Simulation summary

Within r2SCAN+rVV10, ClF3 adsorbed on hydroxylated bixbyite In2O3(111), with 3.4 bridging OH per nm² (coverage 0.56 per nm², intact) (remark: not checked against measurements; partly dissociated, with a bond stretched by over 18%; at best metastable, as a reacted form is lower in r2SCAN+rVV10) is found to have a binding energy to the surface (negative if bound) of -1.88 eV.

Within r2SCAN+rVV10//rev-vdW-DF2, SiH3CH3* on PF3-precovered Ni-terminated δ-Ni2Si(100) (cell axes ordered b < a < c, 2.9 PF3 per nm²) (1.05 nm² of surface per periodic cell) (remark: the same calculation in rev-vdW-DF2 missed its lab check on clean surfaces; it may split as it lands) is found to have a ΔE_ads (negative for stable adsorption) of -1.82 eV and a shift in adsorption energy vs. the clean surface (positive if weaker) of 0.27 eV.

Within ωB97M-V//r2SCAN+rVV10, MoO2Cl2 on clean GaP(110) (associative (non-dissociative) adsorption at 0.80 nm⁻²) (remark: the same calculation in r2SCAN+rVV10 missed its lab check) is found to have a binding energy to the surface (negative if bound) of -1.51 eV.

Within RPBE//rev-vdW-DF2, Ru(dmpd)2 adsorbed on Ru(0001) precovered with 7.5 CO per nm² (1.59 nm² cell, dmpd: 2,4-dimethylpentadienyl) (remark: the same calculation in rev-vdW-DF2 missed its lab check on clean surfaces) is found to have a ΔE_ads (negative for stable adsorption) of 2.70 eV and a shift in adsorption energy vs. the clean surface (positive if weaker) of 1.75 eV.

Within rev-vdW-DF2, CH3C(CH2)NH2 adsorbed on Co/Si-terminated CoSi2(110) (remark: this method missed its lab check) is found to have a ΔE_ads (negative for stable adsorption) of -1.67 eV and a formation energy referenced to gas-phase CH4, NH3 and H2 of 1.57 eV.

Within RPBE, CO on clean RuO2(110) (associative (non-dissociative) adsorption at 0.85 nm⁻²) (remark: the same calculation in r2SCAN+rVV10 missed its lab check; the slab's magnetism is unchecked) is found to have a binding energy to the surface (negative if bound) of -1.24 eV.

atomic I adsorbed on Si-terminated MnP-type RhSi(011) (axes b < a < c) precovered with 12.6 Si per nm² (1.58 nm² of surface per periodic cell) was studied in r2SCAN+rVV10//rev-vdW-DF2 (remark: the same calculation in rev-vdW-DF2 missed its lab check on clean surfaces; the search may have missed a lower arrangement of the layer), where its ΔE_ads (negative for stable adsorption) equals -2.66 eV and its shift in adsorption energy vs. the clean surface (positive if weaker) equals -0.06 eV.

SiH(NMe2)3 adsorbed on hydroxylated monoclinic HfO2(001), with 7.6 bridging OH per nm² (associative (non-dissociative) adsorption at 0.95 nm⁻²) was studied in HSE06-D3//r2SCAN+rVV10 (remark: not checked against measurements), where its binding energy to the surface (negative if bound) equals -1.22 eV.